## gas-phase dissociative ionization e⁻ + SnCl4(OMe2) → SnCl4⁺ + Me2O + 2 e⁻
ωB97M-V//ωB97X-D3(BJ) results
remark: not checked against measurements
minimum energy thermochemically required for the reaction at 0 K: 11.66 eV

## phosphorus-doped SiGe (F-43m) with a dopant concentration of 3.7×10²⁰ atoms/cm³ (1.56% of the germanium replaced), ordered alloy supercell, periodic charge-neutral doping, pristine r2SCAN lattice constants, SOC not included
LAK on r2SCAN geometries results
remark: not checked against measurements
E_F − E_C: 0.135 eV